crystal & system & functional & remark & result \\
\hline
TiN(111) terminated by a full O overlayer where the next N plane would sit, with one H per three O & tetrakis(dimethylamido)hafnium adsorbed on a full inhibitor layer of 3-hexyne (bound by hexyne + H* → C6H11*; 3.1 per nm²), less one molecule per cell,, 1.62 nm² slab cell, gas phase at 10 Pa & transition-state theory on optB88-vdW//r2SCAN+rVV10 & not checked against measurements; with estimated vibrations & log10 of the equilibrium fractional coverage by the intact molecule at 250 °C, ignoring reactions -8.1 \\
hydroxylated monoclinic HfO2(-111), with 2.3 terminal OH and 2.3 bridging OH per nm² & reaction O-[C3H9Si]* + MoO2Cl2 → O-MoOCl2(O[C3H9Si])* at a full inhibitor layer of (dimethylamino)trimethylsilane (bound by SiMe3(NMe2) + H* → SiC3H9* + C2H7N; 3.1 per nm²), less one molecule per cell,, 1.31 nm² cell & optB88-vdW//r2SCAN+rVV10 & not checked against measurements; a higher saddle may lie on the way; the reference layer relaxed to a lower form & E$_{TS}$ relative to the separated reactants -1.07 eV; activation barrier relative to the adsorbed state 0.74 eV \\
clean W(110) surface & Mo(CO)6 adsorbed on a full inhibitor layer of (dimethylamino)dimethyl(octyl)silane (bound by SiMe2(nOct)(NMe2) → SiC11H26N* + CH3*; 1.3 per nm²), 1.48 nm² surface unit cell & transition-state theory on rev-vdW-DF2//r2SCAN+rVV10 & not checked against measurements; it binds more strongly between the inhibitors; with estimated vibrations & molecular desorption activation energy from the local Arrhenius slope at 250 °C 0.45 eV; log10 of the molecular desorption rate constant in s⁻¹ at 150 °C 11.0; log10 of the molecular desorption rate constant in s⁻¹ at 250 °C 12.1; log10 of the molecular desorption rate constant in s⁻¹ at 350 °C 12.8 \\
methylated amorphous SiO$_{2}$ as a model for SiOCH, with 2.8 Si–CH$_{3}$ nm⁻² and 1.4 OH nm⁻² & reaction O-H* + NiCp2 → O-Ni(C5H5)* + CpH (NiCp2 = bis(cyclopentadienyl)nickel), 1.45 nm² slab cell, gas phase at 10 Pa & transition-state theory on HSE06-D3(BJ)//r2SCAN+rVV10 & not checked against measurements; one patch of a glass that a learned potential made; the slab may have a lower form & Arrhenius activation energy for product desorption into the gas phase at 250 °C 0.47 eV; log10(k$_{des}$/s⁻¹) of the gaseous product at 250 °C 12.3 \\